Computed values

Task: estimate the r²SCAN result for Zn4B2S6O25 (space group P-3, trigonal).
Answer: rms displacement along one axis at 298 K (Zn) 0.092 Å, rms displacement along one axis at 298 K (B) 0.078 Å, rms displacement along one axis at 298 K (S) 0.077 Å and rms displacement along one axis at 298 K (O) 0.108 Å